Simulation summary

At the r²SCAN level, rhombohedral BeCdZn2S4 [R3m] shows a static dielectric constant κ of 8.9.

According to GGA-PBEsol, β-ZrSi (+1.2% [010] uniaxial strain) has a calculated bandgap of 0.00 eV. Measurements on unstrained ZrSi (phase not stated) find a band gap of 0 eV (metallic, no gap).

According to r²SCAN, tetragonal KAuC2 [P42/mmc] has an average volume per atom of 24.7 Å3/atom.

According to GGA-PBEsol, cubic CaLaAuGa [F-43m] (remark: without LO-TO splitting) has a highest optical phonon frequency at Γ of 173 cm-1.

According to GGA-PBEsol, Zn3Se2Te [Imm2] (remark: without LO-TO splitting) has a highest optical phonon frequency at Γ of 219 cm-1.

According to r2SCAN+D3(BJ), monoclinic Al2S2Te [C2/m] has a hole conductivity effective mass (directional harmonic mean) of 0.367 m0 and a maximum zone-centre phonon frequency ω_max of the modelled cell of 480.9 cm-1.

At the GGA-PBEsol level, tetragonal Sc3Pd2Ni [P4/mmm] (-3% [110] uniaxial strain) shows a calculated bandgap of 0.00 eV.

According to WC, rhombohedral Al2PSb [R3m] (under biaxial strain of +2.4% in the (0001) plane) has a calculated bandgap of 0.24 eV.

At the rev-vdW-DF2 level, tetragonal SnC5Si2 [I-4] shows a formation enthalpy of 0.56 eV per atom.

At the GGA-PBEsol level, tetragonal BaSr2Cd [I4/mmm] shows an elastic stiffness c33 of 22.90 GPa, an elastic stiffness c44 of 12.74 GPa, a VRH Poisson's ratio of 0.229, a vL (polycrystal) of 2.737 km s⁻¹, a transverse acoustic velocity vT in polycrystalline form of 1.622 km s⁻¹ and a Debye temperature (elastic) of 151.9 K.

According to GGA-PBEsol, MnCo [Pmma] (remark: without LO-TO splitting) has a highest optical phonon frequency at Γ of 322 cm-1.

At the HSE06+BSE level, RbIO3 [Pmn21] shows a ground-state direct-exciton binding energy of 0.570 eV, a lowest bright exciton energy of 3.277 eV and a refractive index at 589 nm including excitonic effects of 2.019.